Simulation summary

Crystal & System & Method & Remark & Result \\
\hline
clean (110) surface of tungsten & surface W atom (bonded to 10 W, and to C and Al of the adsorbate; 0.1 Å above the adsorbate-free surface's top heavy atom) beside the adsorbed product of the step AlMe* → Al* + Me* (earlier: AlMe3 monomer dissociates at its bond to Me, then the fragment gives Me to the face), surface concentration Γ = 0.88 nm⁻² & RPBE ΔSCF on r2SCAN+rVV10 geometries & its lab check passed, but had no case like this; the product may have lower forms & W 4f7/2 core-level binding energy relative to E$_F$ (calibrated against one experimental peak) 31.36 eV; W 4f7/2 BE shift from the substrate signal -0.03 eV \\
orthorhombic Hf$_{0.5}$Zr$_{0.5}$O$_2$ capacitor with W(001) electrodes and 6.0 excess oxygen atoms per nm² & W atom (bonded to 1 N at 1.93 Å, 1 O at 2.03 Å and 6 W at 2.57 to 3.47 Å; bonded to the added N; in the electrode's outer plane that the polarization points towards) at N on O's site (in the electrode's outer plane that the polarization points towards) in a stack & PBEsol ΔSCF on r2SCAN geometries & atoms' shifts narrowly missed their lab check; one small model of the interface; the stack has a lower, rebuilt form; includes a wider rearrangement of the stack; atoms move off their sites & W 4f7/2 BE (vs. E$_F$, calibrated to one measured line) 31.38 eV; W 4f binding energy shift with respect to the average peak position within the electrode without the defect 0.33 eV; initial-state part of ΔE$_B$(W 4f) w.r.t. the mean E$_B$ of interior electrode sites with the defect absent 0.46 eV; screening contribution to the W 4f binding-energy shift, referenced to the average inside the electrode of the defect-free stack -0.13 eV \\
clean Ge(100)-p(2×2) with buckled dimers & W atom (in F4W; bonded to 4 F, and to 3 Ge of the surface) of the adsorbed product of the step WF5* → WF4* + F* (earlier: WF6 dissociates at its bond to F), surface concentration Γ = 0.78 nm⁻² & HSE06 ΔSCF on r2SCAN+rVV10 geometries & its lab check passed, but had no case like this; its calibration, in a metal, may not carry over; the product may have lower forms; less sure, as electrons probably drifted into a level that the hole pulls down; less sure for a transition metal in a compound & W 4f7/2 BE (vs. E$_{vac}$ of the adsorbate-free surface, one-point calibration to experiment) 39.04 eV \\
bare monoclinic ZrO2(-111) & W atom (bonded to 6 C) of intact adsorbed W(CO)6, coverage 0.75 per nm² & r2SCAN ΔSCF on r2SCAN+rVV10 geometries & its lab check passed, but had no case like this; its calibration, in a metal, may not carry over; less sure for a transition metal in a compound & W 4f7/2 BE (vs. E$_{vac}$ of the adsorbate-free surface, one-point calibration to experiment) 36.38 eV \\
TiN(111), with a full layer of NH in the places of the next N & W atom (in F5W; bonded to 5 F, and to N of the surface) of the adsorbed product of the step N-H* + WF6 → N-WF5* + HF, coverage 1.08 per nm² & r2SCAN ΔSCF on r2SCAN+rVV10 geometries & its lab check passed, but had no case like this; an idealized termination; its calibration, in a metal, may not carry over; the product may have lower forms; less sure for a transition metal in a compound & W 4f7/2 core-level binding energy relative to E$_F$ (calibrated against one experimental peak) 34.49 eV \\
hydroxylated hexagonal La2O3(0001), with 10.0 OH per nm² & W atom (in F5W; bonded to 5 F, and to 2 O of the surface) of the adsorbed product of the step O-H* + WF6 → O-WF5* + HF, coverage 0.83 per nm² & r2SCAN ΔSCF on r2SCAN+rVV10 geometries & its lab check passed, but had no case like this; one of several forms of this termination; the surface is metastable, as it has a lower form; its calibration, in a metal, may not carry over; the product may have lower forms; a little less sure, as it converged slowly; less sure for a transition metal in a compound & W 4f7/2 BE (vs. E$_{vac}$ of the adsorbate-free surface, one-point calibration to experiment) 39.63 eV \\
clean (0001) surface of cobalt & W atom (in Cl4W; bonded to 4 Cl, and to 5 Co of the surface) of reacted WCl6 (split into Cl4W (on Co) and 2 × Cl (on Co)), surface concentration Γ = 1.19 nm⁻² & RPBE ΔSCF on r2SCAN+rVV10 geometries & its lab check passed, but had no case like this; its calibration, in a metal, may not carry over; other products may be lower; about the mean of a spin-split line; less sure for a transition metal in a compound & W 4f7/2 core-level binding energy relative to E$_F$ (calibrated against one experimental peak) 32.05 eV \\
amorphous Al$_2$O$_3$ film on amorphous In$_3$GaZn$_2$O$_8$ & added W atom (bonded to 6 O at 1.78 to 2.17 Å; 6.6 Å into the amorphous In3GaZn2O8 from the interface) at W on In's site with added H (charge +3; spin moment 1 μB; 7.0 Å into the amorphous In3GaZn2O8 from the interface) in a stack & HSE06 ΔSCF & atoms' shifts narrowly missed their lab check; one small model of the interface; the mean of any spin-split line; includes a wider rearrangement of the stack & W 4f7/2 core level to amorphous In$_3$GaZn$_2$O$_8$ VBM energy separation (calibrated to one measured peak) 32.90 eV \\
bare β-Si3N4(0001) & W atom (bonded to 6 C) of intact adsorbed W(CO)6, coverage 0.67 per nm² & r2SCAN ΔSCF on r2SCAN+rVV10 geometries & its lab check passed, but had no case like this; the surface is metastable, as it has a lower form; its calibration, in a metal, may not carry over; less sure for a transition metal in a compound & W 4f7/2 BE (vs. E$_{vac}$ of the adsorbate-free surface, one-point calibration to experiment) 35.01 eV \\
pristine monoclinic HfO$_2$($\bar{1}$11) & W atom (in F4W; bonded to 4 F, and to 2 O of the surface) of the adsorbed product of the step WF5* → WF4* + F* (earlier: WF6 dissociates at its bond to F), surface concentration Γ = 0.76 nm⁻² & r2SCAN ΔSCF on r2SCAN+rVV10 geometries & its lab check passed, but had no case like this; its calibration, in a metal, may not carry over; the product may have lower forms; less sure, as electrons probably drifted into a level that the hole pulls down; less sure for a transition metal in a compound & W 4f7/2 BE (vs. E$_{vac}$ of the adsorbate-free surface, one-point calibration to experiment) 41.68 eV \\
clean (111) surface of rhodium & W atom (in Cl4W; bonded to 4 Cl, and to 3 Rh of the surface) of the adsorbed product of the step WCl5 → WCl4* + Cl*, surface concentration Γ = 1.01 nm⁻² & PBEsol ΔSCF on r2SCAN+rVV10 geometries & its lab check passed, but had no case like this; its calibration, in a metal, may not carry over; the product may have lower forms; less sure for a transition metal in a compound & W 4f7/2 core-level binding energy relative to E$_F$ (calibrated against one experimental peak) 32.44 eV \\